the As1 Rh1 Zr1(010) surface [Pnma] (slab thickness = 3.9 Å) was studied in DFT (r2SCAN), where its surface energy equals 1.79 J/m².